Simulation summary

| formula | symmetry | system | method | remark | result |
|---|---|---|---|---|---|
| amorphous In-Ga-Zn-O (In:Ga:Zn = 1:1:4) | - | H atom (neighbours Zn at 1.75 Å (which has 2 O), In at 1.88 Å (5 O); nearest O at 2.55 and 2.62 Å) at an O vacancy holding one H (charge -1; as H on metal; the missing O was bonded to 1 In and 2 Zn; nearest metals Zn at 1.6 Å, Zn at 1.8 Å, In at 1.8 Å, In at 2.8 Å and Zn at 2.8 Å) | r²SCAN | such values missed their lab check, which had only other elements; a learned potential made the glass; metals trap two of the electrons, and in HSE06 such forms are almost never as stable as charge +1 | quadrupole coupling C_Q of ²H 0.044 MHz; field-gradient asymmetry η 0.58 |
| single gas-phase pair of neutral Re and Ir atoms | - | lowest electronic state found, unrestricted calculation | scalar-relativistic r2SCAN | - | net number of unpaired spins (1.6 Å apart) 2; net number of unpaired spins (1.8 Å apart) 2; net number of unpaired spins (2 Å apart) 4 |
| BAs (F-43m) with Ge on 6.25% of the As sites (2.3×10²¹ cm⁻³) | - | periodic array of neutral dopants, at the undoped r2SCAN lattice, no spin-orbit coupling | r²SCAN | not checked against measurements | Fermi level below the valence band edge (undoped host with as many holes in jellium) 0.593 eV |
| amorphous In-Zn-O with In:Zn = 1:1 | - | O atom (bonded to 2 In and 2 Zn at 1.88 to 2.23 Å), quenched structure 6, no defects | LAK on r2SCAN geometries | such values missed their lab check; a learned potential made the glass | quadrupole coupling C_Q of ¹⁷O -1.16 MHz |
| GaN (gallium nitride) | - | Li-Si pair (Li<sub>Ga</sub>–Si<sub>Ga</sub>), charge 0, Cs symmetry, atom: the defect's Li, with 4 N as neighbours | r²SCAN | - | single-atom (Einstein) wavenumber (stiffest axis, with all other atoms held) 499 cm-1; single-atom (Einstein) wavenumber (middle axis, with all other atoms held) 474 cm-1; single-atom (Einstein) wavenumber (softest axis, with all other atoms held) 320 cm-1 |
| α-cristobalite SiO<sub>2</sub>(101) with a single-silanol surface concentration of 4.9 × 10¹⁴ cm⁻² | - | reaction O-As(NMe2)2* + H2O → O-As(NMe2)(OH)* + HNMe2 (co-reactant's ligand exchange; following O-H* + As(NMe2)3 → O-As(NMe2)2* + HNMe2; the grafted As is bonded to one O of the surface), lateral cell size 1.63 nm² | transition-state theory on HSE06-D3(BJ)//r2SCAN+rVV10 with a ωB97M-V cluster correction | r2SCAN+rVV10 missed its lab check on barriers | log10 of the rate of crossing the barrier in s⁻¹ (from the gas at 1 Torr, per free site, 100 °C) -5.2; log10 of the rate of crossing the barrier in s⁻¹ (from the gas at 1 Torr, per free site, 200 °C) -3.7; log10 of the rate of crossing the barrier in s⁻¹ (from the gas at 1 Torr, per free site, 300 °C) -2.7; log10 of the rate of crossing the barrier in s⁻¹ (from the gas at 1 Torr, per free site, 400 °C) -2.0; log10 of the rate constant of crossing the barrier in s⁻¹ (from the adsorbed state, 100 °C) -3.7; log10 of the rate constant of crossing the barrier in s⁻¹ (from the adsorbed state, 200 °C) -0.3 |
| monoclinic hafnium oxide | No. 14 | Ti-H pair (Ti<sub>Hf</sub>–H<sub>i</sub>), μ<sub>tot</sub>(q = -1) = 0 μB, μ<sub>tot</sub>(q = -2) = 1 μB, q = -1 in a metastable atomic configuration | r²SCAN | one charge is never the lowest (negative U); the pair isn't bound at some charges; this method missed its lab check | transition level above valence band (-1/-2) 3.49 eV; transition level below conduction band (-1/-2) 1.10 eV |
| AlH<sub>2</sub>(ads) → AlH(ads) + H(ads) on Al-terminated D023-ZrAl<sub>3</sub>(110) | - | - | r2SCAN+rVV10//rev-vdW-DF2 | the same calculation in rev-vdW-DF2 missed its lab check | activation barrier from the adsorbed reactant 0.31 eV |
| amorphous In-Zn-O with In:Zn = 1:5 | - | In atom (with a share of the trapped electrons; neighbours O at 2.11, 2.15 and 2.17 Å; nearest metal Zn at 2.52 Å; 1.65 Å from the defect) at an O vacancy with one H 3.5 Å away (charge -1; as H on metal; the missing O was bonded to 1 In and 3 Zn; the metals nearest to the vacant site are In at 1.6 Å, Zn at 1.9 Å, Zn at 2.6 Å, Zn at 2.6 Å and Zn at 3.0 Å) | HSE06 on r2SCAN geometries | such values missed their lab check, which had only other elements; a learned potential made the glass; metals trap two of the electrons, and in HSE06 such forms are almost never as stable as charge +1; includes a lasting rearrangement of the glass | quadrupole coupling C_Q of ¹¹⁵In -483 MHz; field-gradient asymmetry η 0.34 |
| amorphous In-Ga-Zn-O (In:Ga:Zn = 2:3:1) | - | O atom (bonded to 1 In and 2 Ga; to 1 In and 3 Ga without the defect; 3.11 Å from the defect) at an O vacancy (charge 0; the missing O was bonded to 1 In, 1 Ga and 1 Zn; nearest metals In at 1.8 Å, Ga at 2.0 Å, Zn at 2.2 Å, In at 3.3 Å and In at 3.5 Å) | r²SCAN | not checked against measurements; a learned potential made the glass; includes a lasting rearrangement of the glass; with the core hole its sign may differ | initial-state O 1s binding-energy shift (relative to its element's mean in the defect-free film) 0.15 eV; initial-state O 1s binding-energy shift (relative to the same atom without the defect) -0.33 eV |
| h-BN | P63/mmc | Mg on B's site next to interstitial H, at the measured lattice, charge +1, spin 1/2, about C1 symmetry, nucleus: N with 2 B at 1.44 Å and 1 Mg at 2.00 Å, with the most spin | r2SCAN on HSE06 geometries | in a test radical the isotropic part was over 25% off the all-electron value | isotropic ¹⁴N hyperfine coupling a 43.6 MHz; axial ¹⁴N hyperfine coupling b (A∥ = a + 2b) 27.2 MHz |
| adsorbed CH<sub>3</sub>CHNCH<sub>3</sub> → adsorbed CH<sub>3</sub>CNCH<sub>3</sub> + adsorbed H on θ-CuAl<sub>2</sub>(101) with Al/Cu termination | - | - | RPBE//rev-vdW-DF2 | - | activation barrier from the adsorbed reactant 0.78 eV; energy of the transition state relative to the gas-phase reactant 0.50 eV |
| 4H-silicon carbide | No. 186 | O-vacancy pair (O<sub>C</sub>–Va<sub>C</sub>), at the h site of C and the k site of C, spin moment 1 μB in charge state +1 and 0 μB in charge state 0 | HISS | - | mass-weighted displacement ΔQ between the charge states (+1/0) 1.39 amu^½ Å; largest displacement of an atom between the charge states (+1/0) 0.21 Å |
| clean GaAs(110) surface | - | surface As atom (bonded to 3 Ga, and to Al of the adsorbate; 0.2 Å below the adsorbate-free surface's top heavy atom) beside intact adsorbed AlEt3, adsorbed at a surface density of 0.74 × 10¹⁴ per cm² | HSE06 ΔSCF on r2SCAN+rVV10 geometries | its lab check passed, but had no case like this; partly dissociated, with a bond stretched by over 18%; its calibration, in a metal, may not carry over | core-level As 3d5/2 binding energy (from the vacuum level of the adsorbate-free surface, calibrated to one measured line) 45.98 eV |
| the reaction SiHCl3* → SiHCl2* + Cl* on Si-terminated MnP-type RhSi(011) (axes b < a < c) precovered with 7.6 Cl per nm² | - | 1.58 nm² cell | harmonic transition-state theory on RPBE//rev-vdW-DF2 | the layer rearranges into a higher form than its reference, and a lower one may exist; may be too fast, as any rise to the separated fragments isn't counted | log10 of the reaction probability per collision from the gas (300 °C, if the layer doesn't block it) -35.9 |
| normal Ge–Ge bond carrying 2 additional H atoms close to the interface of Ge(001) with nitrided GeO<sub>2</sub> | - | at a depth of 1.1 Å in the Ge from interface 2 | HSE06 | one site in one model | net spin moment (charge state 0) 0.00 μB |
| zinc-blende BP | F-43m | F on P's site | DD-RSH-CAM | a charge may not be stable | highest stable charge 2 e |
| the aqueous equilibrium [Mo(H2O)6]³⁺ + C2H4O7P2⁴⁻ ⇌ [Mo(C2H4O7P2)(H2O)4]⁻ + 2 H2O | - | ligand, in any protonation state: 1-hydroxyethane-1,1-diphosphonate | r2SCAN-D4/SMD//B3LYP-D4 with 12 explicit outer waters | the same calculation in ωB97M-V/SMD missed its lab check; the method's mean absolute error on like measurements is 2.9 log units | log10 of the binding constant at 25 °C 22.0 |
| Ga dangling bond with N_3 back-bonding and an added O, near the Al<sub>2</sub>SiO<sub>5</sub>-on-GaN(0001) interface | - | at a depth of 0.8 Å in GaN, measured from interface 1 between its Ga face (0001) and Al<sub>2</sub>SiO<sub>5</sub> | HISS | one site in one model; a lower structure may be missing; the passivant also bonds to other atoms; includes a wider rearrangement of the stack; the same calculation in HSE06 missed its lab check | transition level above valence band of GaN (+1/0) 0.52 eV; transition level above valence band of GaN (0/-1) 1.11 eV |
| amorphous In-Ga-O with In:Ga = 3:1 | - | In atom (bonded to 6 O; 3.93 Å from the defect) at an O vacancy holding one H (charge -1; as H on metal; the missing O was bonded to 4 In; nearest metals In at 1.7 Å, In at 2.3 Å, In at 2.4 Å, In at 2.7 Å and In at 3.2 Å) | r²SCAN | not checked against measurements; a learned potential made the glass; it may ionize in a larger cell; metals trap two of the electrons, and in HSE06 such forms are almost never as stable as charge +1; without the cell's charged background, about 0.2 eV higher per unit of positive charge; with the core hole its sign may differ | initial-state In 1s binding-energy shift (relative to its element's mean in the defect-free film) 0.08 eV; initial-state In 1s binding-energy shift (relative to the same atom without the defect) -0.16 eV |
| polar Pca2₁ phase of Hf<sub>0.5</sub>Zr<sub>0.5</sub>O<sub>2</sub> with 3.12 cat.% Y and H on 1.56% of anion sites | - | all stresses relaxed to zero, one SQS model Zr<sub>16</sub>Hf<sub>15</sub>YO<sub>63</sub>H, homogeneous (not domain-wall) switching with polar and spacer layers swapped | LDA | not checked against measurements | energy of the reversed state relative to the start, with the dopants left in place 11.2 meV per formula unit; spontaneous polarization (half the charge switched along c) 55.1 μC/cm² |
| bare Cu2O(111) | - | surface Cu atom (bonded to H and O; 1.1 Å below the adsorbate-free surface's top heavy atom; one of 3 alike) beside reacted trisilylamine (split into H8NSi3 (on Cu and O) and H (on Cu)), coverage 0.81 per nm² | HSE06 ΔSCF on r2SCAN+rVV10 geometries | its lab check passed, but had no case like this; another termination may be more stable; the surface is metastable, as it has a lower form; its calibration, in a metal, may not carry over; other products may be lower; less sure for a transition metal in a compound | core-level Cu 2p3/2 binding energy (from the vacuum level of the adsorbate-free surface, calibrated to one measured line) 938.13 eV |
| unmodified titanium (0001) | - | ordered monolayer of the thiol C12H26S (R-SH → RS* + ½ H2, R = dodecyl), grafting density 3.85 molecules/nm², 2 per simulation cell | optB88-vdW on rev-vdW-DF2 geometries | this kind of calculation missed its lab check; r2SCAN+rVV10's magnetism here may be an artefact; such changes were mostly too negative; noisy by about 0.05 eV; without spin, though the layer may be magnetic | change in work function on coating -1.72 eV |
| SiHN(CH<sub>3</sub>)<sub>2</sub>* dissociation to SiN(CH<sub>3</sub>)<sub>2</sub>* + H* on the Ti<sub>5</sub>Si<sub>3</sub>(0001) surface exposing both Si and Ti | - | - | harmonic transition-state theory on r2SCAN+rVV10//rev-vdW-DF2 | the same calculation in rev-vdW-DF2 missed its lab check on barriers; run without spin, with rev-vdW-DF2's change with spin added; the program warned about an electronic state; the barrier may be too low, as DFT didn't follow the whole path | log10 of the forward rate constant in s⁻¹ (200 °C) 5.7; log10 of the forward rate constant in s⁻¹ (300 °C) 7.1; log10 of the forward rate constant in s⁻¹ (400 °C) 8.0; log10 of the backward rate constant in s⁻¹ (300 °C, per site at unit coverages) 1.0 |